First-principles data

r2SCAN predicts that a (110)-oriented NbRu2Fe surface [P4/mmm] (8.8 Å film) has a surface energy of 2.46 J/m². MS1 gives a (311)-oriented ordered Ba0.5Sr0.5 surface [Fd-3m] (11.5 Å film) (remark: doubtful: it includes the strain energy of another functional's geometry) a surface energy of 0.37 J/m². rigid-ion Morse (force field) predicts that the (010) surface of Zr2TiGeO8 [Imm2] (9.9 Å film) has a surface energy of 1.79 J/m². SevenNet-0 (machine-learned potential) predicts that a (11-20)-oriented MnFePdNi surface [P3m1] (7.7 Å film) has a surface energy of 1.51 J/m².